Simulation summary

DFT (r2SCAN) gives La2Zn2SiGe in C2/m a bulk modulus of 79 GPa.
DFT (PBEsol) gives Rb₂LiCoCl₆ in P3̄m1 a bulk modulus of 13 GPa.
SevenNet-0+D3(BJ) (machine-learned potential) gives Ba₃HfSn₂O₉ in P3̄m1 a bulk modulus of 148 GPa.
MACE-MPA-0+D3(BJ) (machine-learned potential) gives BiNO₄ in Aem2 a bulk modulus of 37 GPa.
DFT (r2SCAN) predicts that Ti₄PdAu in P4/mmm has a bulk modulus of 148 GPa.
SevenNet-l3i5 (machine-learned potential) predicts that Y₂Ni₃B₆ in Cmmm has a bulk modulus of 173 GPa.
DFT (PBEsol) predicts that Rb2CaCl2I2 in I4/mmm has a bulk modulus of 17 GPa.
DFT (PBEsol) gives Ni₄AgPdSn₈ in C2/m a bulk modulus of 105 GPa.
GFN1-xTB (tight binding) gives Pb₅STe₄ in Immm a bulk modulus of 97 GPa.
SevenNet-0 (machine-learned potential) gives MnFe₄Co₂ in R3m a bulk modulus of 113 GPa.
DFT (r2SCAN) predicts that Li₂ZnCdAs₂ in P4̄m2 has a bulk modulus of 56 GPa.
PET-OMat-S (machine-learned potential) gives IrNi5PtAg in I212121 a bulk modulus of 191 GPa.
PET-OMat-S (machine-learned potential) predicts that Ta5Mo in C2/m has a bulk modulus of 194 GPa.
DFT (PBEsol) predicts that Ir4CuGa3 in I4/mmm has a bulk modulus of 253 GPa.
SevenNet-0 (machine-learned potential) predicts that Ti₄Ta₃VN₄ in I4mm has a bulk modulus of 241 GPa.
EAM (force field) predicts that TaW₂Mo in P4mm has a bulk modulus of 261 GPa.
DFT (r2SCAN) gives ZrTi₃Ge₂ in Fmm2 a bulk modulus of 132 GPa.
DFT (PBEsol) gives CsKSSe in P3m1 a bulk modulus of 16 GPa.
DFT (r2SCAN) gives Cr2Cu2SbS6 in C2/m a bulk modulus of 61 GPa.
PET-MAD-S 1.6 (machine-learned potential) predicts that YZrB₄ in P6/mmm has a bulk modulus of 150 GPa.
r2SCAN+D3(BJ) gives S in P3221 a bulk modulus of 16 GPa. In the lab, S (orthorhombic, Fddd) shows a bulk modulus of 7.7 GPa.
PET-OMat-S (machine-learned potential) gives InAuZrTe₃ in Cmcm a bulk modulus of 27 GPa.
DFT (PBEsol) gives Cd2HgZn2S5 in Cm a bulk modulus of 67 GPa.
DFT (PBEsol) gives Ba₈La in I4/mmm a bulk modulus of 9 GPa.
PET-OMat-S (machine-learned potential) gives CuGa₃Ge in P3₁21 a bulk modulus of 61 GPa.
DFT (r2SCAN) predicts that BaCa₃Pt₆Cu₂ in R3m has a bulk modulus of 119 GPa.
DFT (r2SCAN) predicts that InN in P42/mnm has a bulk modulus of 130 GPa. Measurements on InN (wurtzite, P63mc) find a bulk modulus of 139 GPa (from measured elastic constants).
PET-MAD-S 1.6+D3(BJ) (machine-learned potential) predicts that MgSnBi₂ in I4̄2d has a bulk modulus of 35 GPa.
DFT (PBEsol) predicts that HgZn₂SeTe₂ in Pm has a bulk modulus of 50 GPa.
PET-OMat-S (machine-learned potential) predicts that Ag₄TeS₅ in I4/m has a bulk modulus of 58 GPa.
PET-OMat-S (machine-learned potential) gives GdPd₂Ga₂Si in Cmmm a bulk modulus of 108 GPa.
PET-OMat-S (machine-learned potential) gives SrVAlS₄ in P4/nbm a bulk modulus of 32 GPa.